Simulation summary

| crystal | symmetry | case | functional | result |
|---|---|---|---|---|
| trigonal NiAu2InBi | P3m1 | - | HSE06 hybrid DFT | formation energy 0.07 eV per atom |
| NbPt3 | P21/m | -2.4% biaxial strain in the (010) plane | PET-OMat-S (machine-learned potential) | energy relative to the unstrained cell 24.90 meV/atom; mean in-plane stress, positive in tension -10.37 GPa |
| orthorhombic MnFeSn | Pnma | - | DFT (PBEsol) | formation energy 0.14 eV per atom |
| orthorhombic Ca2Pt2Al | Immm | -0.75% axial strain in the [001] direction | DFT-LDA | density of states within about 0.2 eV of the Fermi level 0.416 states/eV per atom |